Computed values

MACE-MPA-0 (machine-learned potential) run on N2 V1 Zr1 [P3m1], ε_biax = -1% in the (0001) plane finished: E_strain = 2.330 meV atom⁻¹, direction-averaged in-plane stress σip (positive for tension) = -3.586 GPa
MACE-MPA-0 (machine-learned potential) run on TaS2, sheet, +2.4% uniaxial strain in its plane, at right angles to a shortest lattice vector, other dimensions held finished: E_strain = 5.342 meV atom⁻¹, 2D uniaxial stress σ (positive in tension) = 2.215 N/m
DFT-PBEsol run on As1 Ta1 [I4₁md], +2% strain applied along the [100] axis finished: E_strain = 3.704 meV atom⁻¹, tension-positive uniaxial stress = 3.682 GPa
DFT-r2SCAN run on arsenopyrite-type IrN₂, ε_biax = -2.25% in the (100) plane (remark: doubtful: two programs disagree under PBEsol) finished: E_strain = 29.48 meV atom⁻¹
PET-OMAD-S (machine-learned potential) run on Hg2 Sb2 Zn1 [P3m1], ε_biax = +0.5% in the (0001) plane finished: E_strain = 0.239 meV atom⁻¹, direction-averaged in-plane stress σip (positive for tension) = 0.302 GPa
r²SCAN+rVV10 run on 3R graphite (C), +0.5% strain applied along the [11-20] axis finished: E_strain = 0.681 meV atom⁻¹, tension-positive uniaxial stress = 5.276 GPa
Buckingham (force field) run on TiO2(B) [C2/m], +6.75% shear strain between [001] and [010] finished: E_strain = 6.216 meV atom⁻¹, shearing stress = 2.557 GPa
DFT-PBEsol run on Al2 La6 N1 O1 [Fm-3m], ε_biax = -2% in the (110) plane finished: E_strain = 9.175 meV atom⁻¹, direction-averaged in-plane stress σip (positive for tension) = -2.922 GPa
rigid-ion Morse (force field) run on Ca3GeO5 [P-43m], -1.5% biaxial strain in the (001) plane finished: E_strain = 1.259 meV atom⁻¹, direction-averaged in-plane stress σip (positive for tension) = -0.924 GPa
HISS run on Ga1 Si1 Sn1 Y1 [P4/mmm], ε_biax = +1% in the (110) plane finished: E_strain = 2.282 meV atom⁻¹, direction-averaged in-plane stress σip (positive for tension) = 1.702 GPa
PET-OMat-S (machine-learned potential) run on Nb1 Ni1 [Pmma], -1.2% strain applied along the [001] axis finished: E_strain = 1.184 meV atom⁻¹, tension-positive uniaxial stress = -2.083 GPa
DFT-PBEsol run on Cd2InSbO6 [R3], +2.25% uniaxial strain along [0001] finished: E_strain = 2.388 meV atom⁻¹, tension-positive uniaxial stress = 2.935 GPa
SevenNet-l3i5 (machine-learned potential) run on Co2FeNiS6 [R3], +0.75% uniaxial strain along [0001] finished: E_strain = 0.086 meV atom⁻¹, tension-positive uniaxial stress = 0.275 GPa
PET-OMAD-S (machine-learned potential) run on Cu5 Ti1 [F-43m], +0.5% strain applied along the [110] axis finished: E_strain = 0.198 meV atom⁻¹, tension-positive uniaxial stress = 1.001 GPa
MACE-MPA-0 (machine-learned potential) run on Al3 Cu2 Pd1 [P4/mmm], ε_biax = -0.8% in the (001) plane finished: E_strain = 0.526 meV atom⁻¹, direction-averaged in-plane stress σip (positive for tension) = -0.747 GPa
MACE-MPA-0 (machine-learned potential) run on Co5 Fe5 Ni1 Pt1 [Imm2], ε_biax = +1% in the (001) plane finished: E_strain = 0.985 meV atom⁻¹, direction-averaged in-plane stress σip (positive for tension) = 1.340 GPa
EAM (force field) run on mu-Ta₇Co₆, +1% (0001) biaxial strain, out-of-plane dimension fixed finished: E_strain = 3.201 meV atom⁻¹, direction-averaged in-plane stress σip (positive for tension) = 3.441 GPa
PET-MAD-S 1.6 (machine-learned potential) run on ordered Sn₀.₁₂₅Si₀.₈₇₅C [R3m], ε_biax = +2% in the (0001) plane finished: E_strain = 13.79 meV atom⁻¹, direction-averaged in-plane stress σip (positive for tension) = 9.717 GPa
PET-MAD-S 1.6 (machine-learned potential) run on TaPd [P4/nmm], +1.5% biaxial strain in the (001) plane finished: E_strain = 5.805 meV atom⁻¹, direction-averaged in-plane stress σip (positive for tension) = 3.650 GPa
rev-vdW-DF2 run on ordered Al₀.₂₅Ga₀.₇₅Te₀.₇₅Se₀.₂₅ [Cm], ε_biax = -0.5% in the (001) plane finished: E_strain = 0.501 meV atom⁻¹, direction-averaged in-plane stress σip (positive for tension) = -0.463 GPa
MACE-MPA-0 (machine-learned potential) run on Ag4 Ba1 Mg6 [P-6m2], +2.25% shear deformation between [11-20] and [0001] finished: E_strain = 0.873 meV atom⁻¹, shearing stress = 0.534 GPa
PET-OMat-S (machine-learned potential) run on monoclinic BaBiO3 [C2/m], +3% uniaxial strain along [001] finished: E_strain = 6.490 meV atom⁻¹, tension-positive uniaxial stress = 4.170 GPa
DFT-r2SCAN run on S7 Se1 Sn3 Ti1 [R3m], -2% strain applied along the [0001] axis finished: E_strain = 2.675 meV atom⁻¹, tension-positive uniaxial stress = -1.760 GPa
PET-OMAD-S (machine-learned potential) run on Nb3Au2 [I4/mmm], +1% biaxial strain in the (001) plane, other dimensions held finished: E_strain = 4.060 meV atom⁻¹, direction-averaged in-plane stress σip (positive for tension) = 3.679 GPa
PET-OMat-S+D3(BJ) (machine-learned potential) run on Ag1 K5 O2 Se1 [P4/mmm], -2% strain applied along the [001] axis finished: E_strain = 2.129 meV atom⁻¹, tension-positive uniaxial stress = -1.232 GPa
r²SCAN+D4 run on C₁₈H₁₄N₂S₄ [P2₁/c], +1% (100) biaxial strain, out-of-plane dimension fixed finished: E_strain = 0.169 meV atom⁻¹, direction-averaged in-plane stress σip (positive for tension) = 0.242 GPa
PET-OMAD-S (machine-learned potential) run on ordered KZr₀.₅Ti₀.₅O₃ [Cm], under uniaxial strain of +1.6% in the [100] direction, other dimensions fixed finished: E_strain = 1.509 meV atom⁻¹, tension-positive uniaxial stress = 2.266 GPa
rev-vdW-DF2 run on PdAu2F5 [C2/m], +2% uniaxial strain along [100] finished: E_strain = 2.291 meV atom⁻¹, tension-positive uniaxial stress = 2.142 GPa
HSEsol run on Ca2Ni2O5 [P4/mmm], +3.6% biaxial strain in the (110) plane, other dimensions held finished: E_strain = 30.80 meV atom⁻¹, direction-averaged in-plane stress σip (positive for tension) = 12.00 GPa
DFT (LDA) run on HfZr2TiO8 [C222], -1.5% biaxial strain in the (010) plane finished: E_strain = 5.099 meV atom⁻¹, direction-averaged in-plane stress σip (positive for tension) = -4.056 GPa
LDA+U run on ordered Mg₀.₅Zn₀.₅O [P3m1], +1.5% strain applied along the [11-20] axis finished: E_strain = 0.925 meV atom⁻¹, tension-positive uniaxial stress = 1.920 GPa
SevenNet-0 (machine-learned potential) run on C1 Hf6 N2 [P-31m], ε_biax = -0.5% in the (10-10) plane finished: E_strain = 0.713 meV atom⁻¹, direction-averaged in-plane stress σip (positive for tension) = -1.446 GPa